Q: What does hybrid DFT (HSE06) give for orthorhombic Ru1 Se3 Th1 [Pnma, no. 62]?
A: The calculated least direct gap is 1.49 eV.

Task: estimate the DFT (r2SCAN) result for Cu2ZnO4 [P2/c].
Answer: calculated least direct gap 0.73 eV

Task: estimate the hybrid DFT (HSE06) result for tetragonal O1 Rb2 [P4/nmm, no. 129].
Answer: calculated least direct gap 2.78 eV

Task: estimate the hybrid DFT (HSE06) result for orthorhombic Ag1 Br6 Mg1 Rh1 [Fdd2, no. 43].
Answer: calculated least direct gap 2.57 eV